First-principles data

With r2SCAN, we obtain for an O atom (bonded to 1 In, 1 Ga and 1 Zn at 1.89 to 2.12 Å) in a-InGaZnO (In:Ga:Zn = 2:1:3) (pristine, quenched model 7) (remark: such values missed their lab check; a learned potential made the glass) a NQCC C_Q for ¹⁷O of 5.87 MHz and an asymmetry parameter of the nuclear quadrupole interaction of 0.61.
With r2SCAN, we obtain for an O atom (bonded to 2 In and 1 Ga at 1.84 to 2.15 Å) in a-InGaZnO (In:Ga:Zn = 2:1:2) (pristine, quenched model 5) (remark: such values missed their lab check; a learned potential made the glass) a NQCC C_Q for ¹⁷O of 5.93 MHz and an asymmetry parameter of the nuclear quadrupole interaction of 0.36.
With LAK on r²SCAN geometries, we obtain for an O atom (bonded to 1 In and 2 Ga; 2.72 Å from the defect) at interstitial H (charge -1; as H on metal; nearest metals Ga at 1.5 Å, In at 2.2 Å, Ga at 2.7 Å, Ga at 3.1 Å and Ga at 3.2 Å) in amorphous In-Ga oxide (In:Ga = 1:5) (remark: such values missed their lab check; a learned potential made the glass; usually not the lowest form at this charge) a NQCC C_Q for ¹⁷O of -5.02 MHz.
With LAK on r²SCAN geometries, we obtain for an O atom (of a hydroxyl; neighbours Zn at 2.05 Å (which has 4 O), In at 2.13 Å (6 O), In at 2.26 Å (5 O); H at 0.983 Å; 0.98 Å from the defect) at interstitial H (charge -1; as a hydroxyl; nearest metals In at 2.4 Å, In at 2.5 Å, Zn at 2.6 Å, In at 2.7 Å and In at 2.8 Å) in amorphous In-Zn-O with In:Zn = 2:1 (remark: such values missed their lab check; a learned potential made the glass; it may ionize in a larger cell; metals trap two of the electrons, and in HSE06 such forms are almost never as stable as charge +1; includes a lasting rearrangement of the glass) a NQCC C_Q for ¹⁷O of -5.09 MHz and an asymmetry parameter of the nuclear quadrupole interaction of 0.14.
Calculations on an O atom (bonded to 4 In at 2.12 to 2.58 Å) in amorphous In-Ga-O with In:Ga = 3:1 (pristine, quenched model 5) with HSE06 on r²SCAN geometries (remark: such values missed their lab check; a learned potential made the glass) yield a NQCC C_Q for ¹⁷O of 7.00 MHz.
Calculations on an O atom (bonded to 1 In and 3 Zn at 1.97 to 2.18 Å) (the lower in coupling of 2 such) in amorphous In-Zn-O with In:Zn = 1:5 (pristine, quenched model 3) with HSE06 on r²SCAN geometries (remark: such values missed their lab check; a learned potential made the glass) yield a NQCC C_Q for ¹⁷O of 1.66 MHz.
Calculations on an O atom (bonded to 1 In and 2 Ga at 1.85 to 2.13 Å) in a-InGaZnO (In:Ga:Zn = 1:4:1) (pristine, quenched model 4) with HSE06 on r²SCAN geometries (remark: such values missed their lab check; a learned potential made the glass) yield a NQCC C_Q for ¹⁷O of 5.73 MHz.
Calculations on an O atom (bonded to 1 Ga and 2 Zn; 2.78 Å from the defect) at interstitial H (charge -1; as H on metal; nearest metals Zn at 1.7 Å, Zn at 1.7 Å, Ga at 2.9 Å, Zn at 3.2 Å and Zn at 3.2 Å) in amorphous Ga-Zn-O with Ga:Zn = 1:5 with LAK on r²SCAN geometries (remark: such values missed their lab check; a learned potential made the glass; usually not the lowest form at this charge) yield a NQCC C_Q for ¹⁷O of 3.39 MHz.
With HSE06 on r²SCAN geometries, we obtain for an O atom (bonded to 1 In and 2 Ga; 2.91 Å from the defect) at an O vacancy (charge +2; the missing O was bonded to 3 In and 1 Ga; nearest metals In at 2.4 Å, In at 2.5 Å, Ga at 2.7 Å, In at 2.7 Å and Ga at 3.2 Å) in amorphous In-Ga-O with In:Ga = 1:1 (remark: such values missed their lab check; a learned potential made the glass; the structure isn't a minimum in HSE06) a NQCC C_Q for ¹⁷O of 6.60 MHz.
Calculations on an O atom (bonded to 1 In and 2 Ga at 1.84 to 2.26 Å) in amorphous In-Ga-O with In:Ga = 2:1 (pristine, quenched model 5) with r2SCAN (remark: such values missed their lab check; a learned potential made the glass) yield a NQCC C_Q for ¹⁷O of 4.20 MHz and an asymmetry parameter of the nuclear quadrupole interaction of 0.74.
With r2SCAN, we obtain for an O atom (bonded to 1 Ga and 2 Zn at 1.85 to 1.91 Å) in a-InGaZnO (In:Ga:Zn = 1:1:4) (pristine, quenched model 6) (remark: such values missed their lab check; a learned potential made the glass) a NQCC C_Q for ¹⁷O of 4.77 MHz and an asymmetry parameter of the nuclear quadrupole interaction of 0.62.
Calculations on an O atom (bonded to 2 In and 1 Ga; 3.41 Å from the defect) at an O vacancy holding one H (charge +1; as H on metal; the missing O was bonded to 4 In; nearest metals In at 2.0 Å, In at 2.5 Å, In at 2.6 Å, In at 3.4 Å and In at 4.2 Å) in a-InGaZnO (In:Ga:Zn = 10:1:1) with HSE06 on r²SCAN geometries (remark: such values missed their lab check; a learned potential made the glass) yield a NQCC C_Q for ¹⁷O of 5.36 MHz.
With HSE06 on r²SCAN geometries, we obtain for an O atom (bonded to 2 In and 1 Zn; to 3 In without the defect; 2.07 Å from the defect) at an O vacancy (charge +2; the missing O was bonded to 2 In, 1 Ga and 1 Zn; nearest metals Zn at 2.3 Å, Ga at 2.3 Å, In at 2.4 Å, In at 2.4 Å and Zn at 3.7 Å) in amorphous InGaZnO4 cooled from the melt at 3 K/ps (remark: such values missed their lab check; a learned potential made the glass) a NQCC C_Q for ¹⁷O of 5.01 MHz.
Calculations on an O atom (bonded to 1 In and 2 Ga; 2.57 Å from the defect) at interstitial H (charge -1; as H on metal; nearest metals In at 1.9 Å, In at 2.0 Å, Ga at 2.7 Å, In at 3.1 Å and Zn at 3.2 Å) in a-InGaZnO (In:Ga:Zn = 2:3:1) with LAK on r²SCAN geometries (remark: such values missed their lab check; a learned potential made the glass; usually not the lowest form at this charge; includes a lasting rearrangement of the glass) yield a NQCC C_Q for ¹⁷O of 4.86 MHz.
With r2SCAN, we obtain for an O atom (bonded to 2 In and 2 Ga; 2.44 Å from the defect) at interstitial H (charge -1; as H on metal; nearest metals Ga at 1.7 Å, Zn at 1.7 Å, Ga at 2.4 Å, In at 2.9 Å and In at 2.9 Å) in amorphous In-Ga-Zn oxide (In:Ga:Zn = 3:2:1) (remark: such values missed their lab check; a learned potential made the glass; usually not the lowest form at this charge; the sign means little, as η is near 1) a NQCC C_Q for ¹⁷O of 2.02 MHz and an asymmetry parameter of the nuclear quadrupole interaction of 0.95.
Calculations on an O atom (bonded to 2 Ga and 1 Zn; 3.75 Å from the defect) at interstitial H (charge -1; as a hydroxyl; nearest metals Ga at 2.5 Å, Zn at 2.5 Å, Zn at 2.5 Å, Zn at 2.6 Å and Ga at 2.7 Å) in amorphous Ga-Zn oxide (Ga:Zn = 2:1) with r2SCAN (remark: such values missed their lab check; a learned potential made the glass; metals trap two of the electrons; includes a lasting rearrangement of the glass) yield a NQCC C_Q for ¹⁷O of 4.31 MHz and an asymmetry parameter of the nuclear quadrupole interaction of 0.38.
Calculations on an O atom (bonded to 1 In and 2 Ga; 2.12 Å from the defect) at interstitial H (charge +1; as a hydroxyl; nearest metals Ga at 2.4 Å, Zn at 2.6 Å, Ga at 2.7 Å, Ga at 3.3 Å and In at 3.4 Å) in a-InGaZnO (In:Ga:Zn = 1:2:1) with r2SCAN (remark: such values missed their lab check; a learned potential made the glass; the sign means little, as η is near 1) yield a NQCC C_Q for ¹⁷O of -3.90 MHz and an asymmetry parameter of the nuclear quadrupole interaction of 0.91.
With HSE06 on r²SCAN geometries, we obtain for an O atom (bonded to 3 In and 1 Ga; to 3 In and 1 Zn without the defect; 3.61 Å from the defect) at an O vacancy holding one H (charge -1; as H on metal; the missing O was bonded to 1 In, 1 Ga and 2 Zn; nearest metals In at 1.7 Å, Zn at 2.1 Å, Zn at 2.2 Å, Ga at 2.6 Å and Ga at 3.5 Å) in amorphous In-Ga-Zn oxide (In:Ga:Zn = 1:1:2) (remark: such values missed their lab check; a learned potential made the glass; metals trap two of the electrons, and in HSE06 such forms are almost never as stable as charge +1) a NQCC C_Q for ¹⁷O of 2.90 MHz.
With LAK on r²SCAN geometries, we obtain for an O atom (bonded to 1 Ga and 2 Zn; 3.93 Å from the defect) at an O vacancy (charge +2; the missing O was bonded to 1 Ga and 2 Zn; nearest metals Zn at 2.3 Å, Zn at 2.6 Å, Ga at 2.9 Å, Zn at 3.1 Å and Zn at 3.1 Å) in amorphous Ga-Zn oxide (Ga:Zn = 1:2) (remark: such values missed their lab check; a learned potential made the glass) a NQCC C_Q for ¹⁷O of 3.78 MHz.
Calculations on an O atom (bonded to 1 In and 3 Zn; 3.19 Å from the defect) at interstitial H (charge -1; as H on metal; nearest metals Zn at 1.6 Å, In at 2.0 Å, In at 3.3 Å, In at 3.3 Å and Zn at 3.4 Å) in amorphous In-Ga-Zn oxide (In:Ga:Zn = 5:1:6) with HSE06 on r²SCAN geometries (remark: such values missed their lab check; a learned potential made the glass; usually not the lowest form at this charge; the sign means little, as η is near 1) yield a NQCC C_Q for ¹⁷O of 1.90 MHz.
Calculations on an O atom (bonded to 3 Ga; 2.96 Å from the defect) at an O vacancy with one H 3.9 Å away (charge -1; as H on metal; the missing O was bonded to 3 Ga; the metals nearest to the vacant site are Ga at 1.3 Å, Ga at 1.5 Å, Zn at 1.8 Å, Zn at 3.2 Å and Zn at 3.3 Å) in amorphous Ga-Zn-O with Ga:Zn = 1:1 with r2SCAN (remark: such values missed their lab check; a learned potential made the glass; metals trap two of the electrons) yield a NQCC C_Q for ¹⁷O of 5.12 MHz and an asymmetry parameter of the nuclear quadrupole interaction of 0.13.
Calculations on an O atom (bonded to 1 In and 3 Zn at 2.01 to 2.10 Å) in amorphous In-Zn-O with In:Zn = 1:3 (pristine, quenched model 6) with r2SCAN (remark: such values missed their lab check; a learned potential made the glass; the sign means little, as η is near 1) yield a NQCC C_Q for ¹⁷O of 2.23 MHz and an asymmetry parameter of the nuclear quadrupole interaction of 0.91.
Calculations on an O atom (bonded to 3 In and 1 Zn at 2.08 to 2.30 Å) in amorphous In-Ga-Zn oxide (In:Ga:Zn = 4:1:1) (defect-free, quenched sample 5) with HSE06 on r²SCAN geometries (remark: such values missed their lab check; a learned potential made the glass) yield a NQCC C_Q for ¹⁷O of 1.71 MHz.
Calculations on an O atom (bonded to 1 In and 3 Zn; 3.93 Å from the defect) at interstitial H (charge -1; as H on metal; nearest metals Zn at 1.7 Å, Zn at 1.8 Å, Zn at 2.8 Å, Zn at 3.1 Å and In at 3.5 Å) in amorphous In-Zn-O with In:Zn = 1:1 with HSE06 on r²SCAN geometries (remark: such values missed their lab check; a learned potential made the glass; usually not the lowest form at this charge) yield a NQCC C_Q for ¹⁷O of -2.20 MHz.